rock-salt HfC [Fm-3m] by PBEsol with spin-orbit coupling => energy gap from the PBEsol functional with spin-orbit interaction 0.00 eV